DFT results

CaPdZnSn$_2$ (space group I$\bar{4}$m2, #119) / r2SCAN / unscreened intraband plasma energy 5.17 eV / unscreened plasma energy (minimum over polarisation directions) 4.92 eV / lowest plasmon excitation energy 12.43 eV / solar energy absorption of an opaque layer 45 % / luminous transmittance of a 10 nm thick film 30 % / spectral extent of optical hyperbolicity 0.00 eV
C6H18CoHgN4Sb2Se5 (space group P-1) / r2SCAN+rVV10 / 2p orbital population per N atom (occupied states) 3.9 / centre of gravity of the occupied N 2p states with respect to the top of the valence band -6.47 eV / 1s orbital population per H atom (occupied states) 0.6 / centre of gravity of the occupied H 1s states with respect to the top of the valence band -6.74 eV / 5d orbital population per Hg atom (occupied states) 10 / centre of gravity of the occupied Hg 5d states with respect to the top of the valence band -6.51 eV
TiCoGe (space group Pnma, #62) / r2SCAN / shortest Co–Ge bond length 2.34 angstrom / shortest Ti–Co bond length 2.63 angstrom
Na$_2$PbVCl$_6$ (space group R3, #146) / r2SCAN+U+rVV10 / average Na Bader charge 0.88 e / average Pb Bader charge 1.33 e / average V Bader charge 1.46 e / average Cl Bader charge -0.76 e
BiSr4PI2 (space group #10) / r2SCAN shifted to the HSE06 gap with spin–orbit coupling / calculated absorption onset energy minus bandgap 0.30 eV / photon energy hν at the 10 per micron onset of direct absorption 2.36 eV / direct-transition absorption coefficient α(589 nm) 6.6 per μm / maximum theoretical PV efficiency for a 0.5-micrometer-thick absorber (direct absorption only) 26.5 %
Ni20Sn3B6 (space group Fm-3m) / r2SCAN / average Ni Bader charge -0.01 e / average Sn Bader charge 0.73 e / average B Bader charge -0.32 e
C$_{24}$H$_{36}$CoN$_2$O$_8$ (space group P1, #1) / r2SCAN+rVV10 / density of states effective mass for electrons 13 mₑ / effective DOS N$_c$ (T = 300 K) 1.2e+21 cm⁻³ / energy offset of the next same-spin conduction band 1.18 eV / energy separation to the opposite-spin conduction band minimum 1.38 eV / valence-band density-of-states effective mass 12 mₑ / valence band effective density of states N$_v$ at 300 K 1e+21 cm⁻³
ZrTiGe (space group P-62m) / r2SCAN / interband imaginary permittivity ε″ at 3 eV 17 / interband imaginary permittivity ε″ at 5 eV 8.1
La2PdAu3As4 (space group P-4m2) / r2SCAN / average La Bader charge 1.70 e / average Pd Bader charge -0.39 e / average Au Bader charge -0.60 e / average As Bader charge -0.30 e
Co(SO$_4$)$_2$ (space group P1, #1) / r2SCAN+U / saturation magnetic polarisation J$_s$ 0.19 T
Y$_3$Sc (space group Pmm2, #25) / r2SCAN / ratio of absorption cross-section to particle volume for a small sphere suspended in water at wavelengths of 400 to 700 nm 18 μm²/μm³ / ratio of absorption cross-section to particle volume for a small sphere suspended in water at wavelengths of 700 to 1350 nm 5.9 μm²/μm³
Sr2CoIr (space group R3m) / r2SCAN+rVV10 / formation energy from the elements -0.1 eV per atom